First-principles data

[DFT (PBEsol)] a 2-atom Fe cluster on bare InP(110), lowest form found, including any reaction with the surface (remark: the same calculation in r2SCAN+rVV10 missed its lab check; an atom lies within the surface; the lowest form lies wholly beneath the top layer; it reacts with the surface, and a lower structure may well be missing): −E_form per atom of the adsorbed cluster, relative to isolated adatoms (positive = stable) = 0.32 eV, ΔE per atom relative to bulk metal = 1.04 eV, cohesive energy per atom of the adsorbed cluster, including its bonding to the surface, vs. free atoms (positive = bound) = 4.62 eV
[r²SCAN+rVV10] Zn_n cluster (n = 6) on silylated α-cristobalite SiO2(101) (OSiMe3 coverage 2.4 nm⁻², OH coverage 2.4 nm⁻²), best structure from the search, no reaction with the substrate (remark: this method missed its lab check; an atom lies within the surface; may include a change of the surface itself; includes the cost of raising sunken adatoms to the surface): −E_form per atom of the adsorbed cluster, relative to isolated adatoms (positive = stable) = 0.26 eV, reaction energy for cluster(N) → cluster(N−1) + isolated adatom, all adsorbed = 0.33 eV
[HSE06+D3(BJ)//r²SCAN+rVV10] a 2-atom Sb cluster on monolayer MoTe2, lowest form found, unreacted with the surface (remark: the same calculation in r2SCAN+rVV10 missed its lab check): −E_form per atom of the adsorbed cluster, relative to isolated adatoms (positive = stable) = 1.12 eV, reaction energy for cluster(N) → cluster(N−1) + isolated adatom, all adsorbed = 2.23 eV, cohesive energy per atom of the adsorbed cluster, including its bonding to the surface, vs. free atoms (positive = bound) = 1.80 eV
[rev-vdW-DF2] Rh_2/H:Ge(100)-(2×1), each dimer atom singly H-capped, putative ground state, reactive adsorption included (remark: the same calculation in r2SCAN+rVV10 missed its lab check; an atom lies within the surface; the lowest form lies wholly beneath the top layer; it reacts with the surface, and a lower structure may well be missing): −E_form per atom of the adsorbed cluster, relative to isolated adatoms (positive = stable) = 0.88 eV, ΔE per atom relative to bulk metal = 0.63 eV
[HSE06+D3(BJ)//r²SCAN+rVV10] Ru2/(OH + H)/Si(100)-(2×1) (one pair on each dimer, all OH on the same side of the row), putative ground state, reactive adsorption included (remark: the same calculation in r2SCAN+rVV10 missed its lab check; may include a change of the surface itself; an atom lies within the surface; the lowest form lies wholly beneath the top layer; it reacts with the surface, and a lower structure may well be missing): −E_form per atom of the adsorbed cluster, relative to isolated adatoms (positive = stable) = 0.52 eV, cohesive energy per atom of the adsorbed cluster, including its bonding to the surface, vs. free atoms (positive = bound) = 5.56 eV
[rev-vdW-DF2] 3-atom tungsten cluster on the bare (0001) face of β-Si3N4, best structure from the search, no reaction with the substrate (remark: the same calculation in r2SCAN+rVV10 missed its lab check; the intact adatom is only metastable; the surface is metastable, as it has a lower form): −E_form per atom of the adsorbed cluster, relative to isolated adatoms (positive = stable) = 0.24 eV
[r²SCAN+rVV10] cobalt cluster (n = 6) on a bare AlN(10-10) substrate, best structure from the search, no reaction with the substrate (remark: this method missed its lab check; a larger cell may hold a lower, longer shape; the flat form isn't level): −E_form per atom of the adsorbed cluster, relative to isolated adatoms (positive = stable) = 0.86 eV, cohesive energy per atom of the adsorbed cluster, including its bonding to the surface, vs. free atoms (positive = bound) = 3.59 eV, fragmentation energy, N → 4 + 2 atoms, both fragments adsorbed = 1.37 eV, fragmentation energy, N → 3 + 3 atoms, both fragments adsorbed = 1.40 eV
[r²SCAN+rVV10] a 6-atom Re cluster on Ag(111), lowest form found, unreacted with the surface (remark: this method missed its lab check): −E_form per atom of the adsorbed cluster, relative to isolated adatoms (positive = stable) = 2.98 eV, ΔE per atom relative to bulk metal = 2.77 eV, cohesive energy per atom of the adsorbed cluster, including its bonding to the surface, vs. free atoms (positive = bound) = 5.19 eV, fragmentation energy, N → 4 + 2 atoms, both fragments adsorbed = 5.15 eV, fragmentation energy, N → 3 + 3 atoms, both fragments adsorbed = 5.37 eV